compound & space group & theory & remark & E − E(C2/m) [meV per atom] \\
\hline
InSb & - & HSE12s & doubtful: it includes the strain energy of another functional's geometry & -361.2 \\
PdSe$_4$Sn & No. 14 & MACE-MPA-0 (machine-learned potential) & doubtful: it includes the strain energy of another functional's geometry & 44.63 \\
BC8 C & - & GFN1-xTB (tight binding) & - & 525.9 \\
As$_2$Nb & No. 205 & MACE-MPA-0 (machine-learned potential) & - & 527.9 \\